{"compound": "trigonal AlGa₂SbAs₂", "space_group": "#156", "system": "-3% [112̄0] uniaxial strain", "method": "PET-OMat-S+D3(BJ) (machine-learned potential)", "remark": "without LO-TO splitting", "maximum zone-center phonon frequency (no LO-TO splitting) [cm^-1]": 366}
{"compound": "MoSeTe", "system": "free-standing 2D crystal", "method": "PET-OMat-S (machine-learned potential)", "remark": "without LO-TO splitting", "maximum zone-center phonon frequency (no LO-TO splitting) [cm^-1]": 316}
{"compound": "CaGa2", "space_group": "P63/mmc", "system": "+1% biaxial strain in the (0001) plane", "method": "DFT (PBEsol)", "remark": "without LO-TO splitting", "maximum zone-center phonon frequency (no LO-TO splitting) [cm^-1]": 238}
{"compound": "GaInS₂", "system": "free-standing 2D crystal", "method": "DFT-LDA", "remark": "without LO-TO splitting", "maximum zone-center phonon frequency (no LO-TO splitting) [cm^-1]": 335}
{"compound": "tetrataenite (FeNi)", "system": "-0.75% [001] uniaxial strain", "method": "DFT (PBE)", "remark": "without LO-TO splitting", "maximum zone-center phonon frequency (no LO-TO splitting) [cm^-1]": 289}
{"compound": "tetragonal NiCo₂Cu₃", "space_group": "#123", "method": "EAM (force field)", "remark": "without LO-TO splitting", "maximum zone-center phonon frequency (no LO-TO splitting) [cm^-1]": 302}
{"compound": "trigonal In₃ScN₄", "space_group": "#156", "method": "SevenNet-l3i5+D3(BJ) (machine-learned potential)", "remark": "without LO-TO splitting", "maximum zone-center phonon frequency (no LO-TO splitting) [cm^-1]": 575}
{"compound": "Cd3MnS4", "space_group": "Amm2", "method": "PET-OMat-S (machine-learned potential)", "remark": "without LO-TO splitting", "maximum zone-center phonon frequency (no LO-TO splitting) [cm^-1]": 283}
{"compound": "hexagonal Sb₂AlP₃", "space_group": "#187", "method": "MACE-MPA-0 (machine-learned potential)", "remark": "without LO-TO splitting", "maximum zone-center phonon frequency (no LO-TO splitting) [cm^-1]": 303}
{"compound": "trigonal In₂NP", "space_group": "#156", "method": "DFT (PBE)", "remark": "without LO-TO splitting", "maximum zone-center phonon frequency (no LO-TO splitting) [cm^-1]": 467}
{"compound": "PdCoSi4", "space_group": "P4/mmm", "system": "+2.25% biaxial strain in the (001) plane, other dimensions held", "method": "DFT (PBEsol)", "remark": "without LO-TO splitting", "maximum zone-center phonon frequency (no LO-TO splitting) [cm^-1]": 369}
{"compound": "rhombohedral TaNaN₂", "space_group": "#166", "system": "(0001) plane strained biaxially by +4.5%", "method": "DFT (PBEsol)", "remark": "without LO-TO splitting", "maximum zone-center phonon frequency (no LO-TO splitting) [cm^-1]": 614}